DFT results

Formula  Symmetry  System  Method  Remark  DOS near E_F (about ±0.2 eV) [states/eV per atom]
MgTiAuAg(110) surface  F-43m, No. 216  slab thickness = 9.1 Å  r²SCAN  -  0.758
TaGe  P213  (001) surface, 10.2 Å film  r²SCAN  -  0.363
Ca2Ga3Al  Cm  (010) surface, 6.7 Å film  GGA-PBEsol  doubtful  0.581
HfTiGe4  C2/m  (110) surface, 11.8 Å film  SOGGA  -  0.659